Computed values

formula; symmetry; case; functional; result
KHI2; P63/mmc; -; r2SCAN meta-GGA; average volume per atom 46.0 Å³/atom
ordered Mg0.75Zn0.25O; P3m1, No. 156; -2% uniaxial strain along [0001]; PET-MAD-S 1.6 (machine-learned potential); average volume per atom 11.7 Å³/atom
AsCuNa2Se4; I-42m, No. 121; on the lattice of Na2CuAsS4; DFT (PBEsol); lowest q = 0 optical phonon frequency ν_opt (minus sign if imaginary) -26.85 1/cm
MnCo4Ga3; R-3m; -3.6% biaxial strain in the (0001) plane; HSE06 hybrid DFT; theoretical band-gap energy 0.00 eV